Computed values

## MnGeO4 [#65]
r2SCAN meta-GGA results
bulk modulus B: 254 GPa

## Cs3ZnVSe5 [#12]
r²SCAN+rVV10 results
bulk modulus B: 16 GPa

## Ni3GeBi [#187]
r²SCAN+rVV10 results
bulk modulus B: 144 GPa

## K2Ni2C6O15 [#167]
r²SCAN+U results
bulk modulus B: 40 GPa

## KS9 [#15]
r²SCAN+rVV10 results
bulk modulus B: 12 GPa

## Bi2In7Se12 [#166]
r²SCAN+rVV10 results
bulk modulus B: 25 GPa

## gadolinium pyrosilicate (Gd2Si2O7) [#12]
r2SCAN meta-GGA results
bulk modulus B: 141 GPa

## FeRuIrGe [P21/m]
r2SCAN meta-GGA results
bulk modulus B: 246 GPa

## DySCl [Pmmn]
r²SCAN+rVV10 results
bulk modulus B: 32 GPa

## BaSr2Sn2O7 [#136]
r2SCAN meta-GGA results
bulk modulus B: 136 GPa

## RbAgTe [#198]
DFT (PBEsol) results
bulk modulus B: 25 GPa

## α-AgSO4 [C2/c]
r2SCAN meta-GGA results
bulk modulus B: 35 GPa